- Al-terminated θ-CuAl₂(001) surface with one Al atom at 4.7 Å depth replaced by Ti: rev-vdW-DF2 Ti z-coordinate relative to the top atoms of the clean slab (positive towards vacuum) -4.70 Å, distance of Ti from the ideal lattice position 0.13 Å, d_min(Ti–Cu) 2.64 Å, d_min(Ti–Al) 2.72 Å, QTAIM charge of Ti 1.00 e, maximum host-atom displacement 0.16 Å
- 5-layer stack of MoS2 in AbA BcB CbC AcA CaC stacking, stacking written from the bottom layer up, anion sites capitalized: rev-vdW-DF2 (remark: not checked against measurements) lattice const. (fixed to the 1L value) 3.163 Å, interlayer E_bind (per interface) 22.72 meV/Å^2, potential step (top vacuum minus bottom vacuum) 0.0 mV, out-of-plane 2D polarisation (positive upwards) 0.000 pC/m